rev-vdW-DF2 gives the band of the rock of CH3 bonded to C (mixed with the C-C stretch of CH3 bonded to C; the 2nd highest in wavenumber of 3 such; 3 modes per cell) at the reacting site after the step N-H* + Hf(NEtMe)4 → N-Hf(NEtMe)3* + HNEtMe on (101) surface of α-cristobalite SiO$_2$ with 4.9 NH$_2$ groups per nm² (lateral cell size 1.6 nm²) (remark: not checked against measurements; one of several forms of this termination; the product may have lower forms) an infrared intensity (per cell, field normal to the surface) of 11 km/mol.